{"formula": "K2PtCl4(111) [P4/mmm]/ScAlN2(010) [Pmc21] [wurtzite (10-10)] heterojunction", "xc": "r²SCAN+rVV10 with HSE06 band edges", "valence-band edge of K2PtCl4 above that of ScAlN2 [eV]": -1.30, "conduction-band edge of K2PtCl4 above that of ScAlN2 [eV]": -2.44}
{"formula": "BaNb7O9(001) [P4/mmm] deposited on InSe(0001) [P63/mmc]", "xc": "r²SCAN+rVV10 with HSE06 band edges", "remark": "this method failed a lab check: a barrier's change between two metals on one substrate", "n-SBH [eV]": -0.61, "p-SBH [eV]": 1.74}
{"formula": "As(01-12)/1L-MoSe2", "xc": "r²SCAN+rVV10 with HSE06 band edges", "remark": "this method failed a lab check: a barrier's change between two contacts, against spectra", "n-SBH [eV]": 0.661, "p-SBH [eV]": 1.144}
{"formula": "VNi3 on GaP(001)", "xc": "r²SCAN with HSE06 band edges", "remark": "this method failed its lab check", "n-SBH [eV]": 1.28, "p-SBH [eV]": 0.96}